DFT results

r2SCAN gives Mo migration along the Ti-terminated Rh(111)/TiN(111) coincidence interface (16:13 surface unit cells, twist angle 13.9°, in-plane strain in TiN of -0.4% and -0.4%) (remark: this method missed its lab check; an idealized interface; metastable, as the host can rebuild around the defect) an E<sub>segr</sub> vs the solute in its ground-state site in bulk Rh (<0 = bound) of 0.23 eV.

RPBE predicts that fluorine grain boundary diffusion in fcc rhodium at the Σ9 (221)[1-10] symmetric tilt GB (remark: the same calculation in r2SCAN missed its lab check) has an E<sub>segr</sub> vs the solute in its ground-state site in bulk Rh (<0 = bound) of -1.14 eV.